Formula, System, Method, Remark, Transition level above valence band of amorphous In2O3 (0/-1) [eV]
oxygen interstitial close to the amorphous HfO2/amorphous In2O3 interface, "1.7 Å into the amorphous HfO2 from interface 2, bonded to 2 In + 1 O at charge +2, bonded to 2 Hf + 1 In at charge -2", TASK, one site in one model; a metastable level in HSE06; the defect moves or rebonds away from this site; not converged with the cell's size; the same calculation in HSE06 missed its lab check, 1.73